formula & symmetry & functional & G-modulus [GPa] & tensile modulus [GPa] \\
\hline
orthorhombic LaRhCu & Pnma & r2SCAN meta-GGA & 27 & 73 \\
hexagonal InTaSe$_2$ & P$\bar{6}$m2 & r2SCAN+rVV10 & 25 & 64 \\